DFT results

aqueous [Co(S2O3)(H2O)5], octahedral, quartet, ligand bound by 1 S; ligand, in any protonation state: thiosulfate
functional: B3LYP-D4/C-PCM with no outer waters
distance between cobalt and the coordinating sulfur of the ligand: 2.413 Å
length of the shortest Co–OH₂ bond: 2.141 Å
longest Co–water bond distance: 2.170 Å